{"compound": "reaction IrCp(CO)2* → Ir(cyclo[CCHCHCHCH])(CO)2* + H* on Ir(211) precovered with 7.7 CO per nm²", "system": "1.82 nm² surface supercell", "method": "RPBE//rev-vdW-DF2", "apparent activation barrier, referenced to the gas-phase reactant [eV]": 1.58, "change in apparent activation energy relative to the clean surface, both measured from the gas phase [eV]": 3.60}
{"compound": "the reaction CH3CCH* → CH3CC* + H* on Al/Ni-terminated NiAl(110) precovered with 5.3 Al(CH3) per nm²", "system": "0.94 nm² cell", "method": "RPBE//rev-vdW-DF2", "remark": "the layer rearranges into a higher form than its reference, and a lower one may exist; any barrier to entering the layer is left out", "apparent activation barrier, referenced to the gas-phase reactant [eV]": 1.14}
{"compound": "reaction Ti(CH3CH(CH3)O)4* → Ti(CH3CH(CH3)O)3(CH3C(CH3)O)* + H* on Si-terminated C54-TiSi2(111) precovered with 13.2 H per nm²", "system": "1.82 nm² surface supercell", "method": "RPBE//rev-vdW-DF2", "remark": "the layer has a lower arrangement that the search missed; the surface itself rearranges; the layer rearranges into a higher form than its reference, and a lower one may exist; the search may have missed a lower arrangement of the layer; may include a further rebuilding of the surface", "apparent activation barrier, referenced to the gas-phase reactant [eV]": 2.62, "change in apparent activation energy relative to the clean surface, both measured from the gas phase [eV]": 0.67}
{"compound": "step CH3OH* → CH3O* + H* on TMM-precovered Ru(10-15) (2.2 TMM/nm²)", "system": "1.35 nm² cell, tmm: trimethylenemethane", "method": "RPBE//rev-vdW-DF2", "remark": "the layer has a lower arrangement that the search missed; counts from the reactant's rearranged layer; the top may be too high, as its layer is in a higher form than the reactant's; the search may have missed a lower arrangement of the layer; any barrier to entering the layer is left out", "apparent activation barrier, referenced to the gas-phase reactant [eV]": 0.22}
{"compound": "the reaction Rh(acac)(cod)* → Rh(acac)* + cod* on Rh(111) precovered with 5.7 NH per nm²", "system": "1.57 nm² cell, acac: acetylacetonate, cod: 1,5-cyclooctadiene", "method": "optB88-vdW//rev-vdW-DF2", "remark": "the same calculation in rev-vdW-DF2 missed its lab check on clean surfaces' barriers; any barrier to entering the layer is left out; only an estimate, as no saddle converged", "apparent activation barrier, referenced to the gas-phase reactant [eV]": 0.32}
{"compound": "HCOOH* → HCOO* + H* on Mo(110) already carrying 3.6 × 10¹⁴ PF3/cm²", "system": "1.12 nm² surface supercell", "method": "optB88-vdW//rev-vdW-DF2", "remark": "the same calculation in rev-vdW-DF2 missed its lab check on clean surfaces' barriers; any barrier to entering the layer is left out", "apparent activation barrier, referenced to the gas-phase reactant [eV]": -1.10}
{"compound": "Ni(CH2CHCH2)2* → Ni(CH2CHCH2)(CH2CCH2)* + H* on δ-Ni2Si(100) (b < a < c), Ni-terminated, 13.4 Si nm⁻² precoverage", "system": "1.05 nm² surface supercell", "method": "optB88-vdW//rev-vdW-DF2", "remark": "the same calculation in rev-vdW-DF2 missed its lab check on clean surfaces' barriers; the barrier may be far too high, as the path may not begin at the reactant's lowest pose; the surface itself rearranges; DFT didn't follow the whole path", "apparent activation barrier, referenced to the gas-phase reactant [eV]": -1.36}
{"compound": "H elimination from adsorbed SiH3N(CH3)2 to adsorbed SiH2N(CH3)2 on Si-terminated PtSi(011) (lattice axes b < a < c) carrying 5.1 F/nm²", "system": "1.58 nm² surface supercell", "method": "optB88-vdW//rev-vdW-DF2", "remark": "the same calculation in rev-vdW-DF2 missed its lab check on clean surfaces' barriers; the surface itself rearranges; the layer rearranges into a higher form than its reference, and a lower one may exist; any barrier to entering the layer is left out; DFT didn't follow the whole path", "apparent activation barrier, referenced to the gas-phase reactant [eV]": -0.35}
{"compound": "the reaction Si2Cl6* → 2 SiCl3* on Si-terminated TaSi2(10-12) precovered with 17.7 Ta per nm²", "system": "1.53 nm² cell", "method": "rev-vdW-DF2", "remark": "this method missed its lab check on clean surfaces' barriers; the layer has a lower arrangement that the search missed; only an estimate, as no saddle converged; a reactant or product has no intact minimum", "apparent activation barrier, referenced to the gas-phase reactant [eV]": -1.68}
{"compound": "elementary step SiH4* → SiH3* + H* on NiSi(111) (Ni/Si termination) precovered with 1.9 cyclopentadienyl (Cp) per nm²", "system": "1.54 nm² surface supercell", "method": "optB88-vdW//rev-vdW-DF2", "remark": "the same calculation in rev-vdW-DF2 missed its lab check on clean surfaces' barriers; the surface itself rearranges; any barrier to entering the layer is left out", "apparent activation barrier, referenced to the gas-phase reactant [eV]": -0.22}
{"compound": "MoO2Br2* → MoOBr2* + O* on Si-terminated tetragonal MoSi2(112) with 12.1 O/nm² preadsorbed", "system": "1.24 nm² surface supercell", "method": "r2SCAN+rVV10//rev-vdW-DF2", "remark": "the same calculation in rev-vdW-DF2 missed its lab check on clean surfaces' barriers; the layer has a lower arrangement that the search missed; the surface itself rearranges; may include a further rebuilding of the surface; any barrier to entering the layer is left out; only an estimate, as no saddle converged", "apparent activation barrier, referenced to the gas-phase reactant [eV]": -1.11}
{"compound": "Si3H8(a) → SiH3SiHSiH3(a) + H(a) on Si-terminated NbSi2(10-12) predosed to a coverage of 5.2 I atoms/nm²", "system": "1.53 nm² surface supercell", "method": "RPBE//rev-vdW-DF2", "remark": "the layer rearranges into a higher form than its reference, and a lower one may exist; any barrier to entering the layer is left out", "apparent activation barrier, referenced to the gas-phase reactant [eV]": 1.30}
{"compound": "reaction W(CH3)6* → W(CH3)5* + CH3* on Si-terminated tetragonal WSi2(112) precovered with 7.2 H per nm²", "system": "1.24 nm² surface supercell", "method": "rev-vdW-DF2", "remark": "this method missed its lab check on clean surfaces' barriers; any barrier to entering the layer is left out", "apparent activation barrier, referenced to the gas-phase reactant [eV]": 0.12}
{"compound": "the reaction CoCp2* → Co(Cp)* + (Cp)* on Co/Si-terminated CoSi(100) precovered with 10.2 H per nm²", "system": "1.56 nm² cell", "method": "RPBE//rev-vdW-DF2", "remark": "a lower path may have been missed; DFT didn't follow the whole path", "apparent activation barrier, referenced to the gas-phase reactant [eV]": 1.38}
{"compound": "reaction C6H6* → cyclo[CCHCHCHCHCH]* + H* on Ru/Si-terminated CsCl-type RuSi(110) precovered with 14.4 Si per nm²", "system": "0.97 nm² surface supercell", "method": "RPBE//rev-vdW-DF2", "apparent activation barrier, referenced to the gas-phase reactant [eV]": 1.58}
{"compound": "Si3H8(a) → SiH3SiH2SiH2(a) + H(a) on Si-terminated NiSi2(111) predosed to a coverage of 15.6 Ni atoms/nm²", "system": "1.15 nm² surface supercell", "method": "RPBE//rev-vdW-DF2", "apparent activation barrier, referenced to the gas-phase reactant [eV]": -1.55}